We ran sX-LDA on FeTaCSe2 [P3m1] and found that its calculated bandgap is 0.00 eV.

When ScZn3InO6 [R3m] (at 8 GPa) is calculated with GW (G₀W₀@r²SCAN), the calculated bandgap is 3.28 eV.